Task: estimate the SCAN+rVV10 result for a neutral Zn vacancy (site 3 of 3) in Au1 Sr4 Zn3 (space group Pmm2) (supercell size: 32 atoms).
Answer: mean density of states in a window of roughly ±0.4 eV centred on E_F 0.757 states/eV per atom

Q: What does mTASK give for Sn substituting for Fe in Fe2Al3Si (space group Fd-3m) (1 in 8)?
A: The mean density of states in a window of roughly ±0.4 eV centred on E_F is 0.414 states/eV per atom.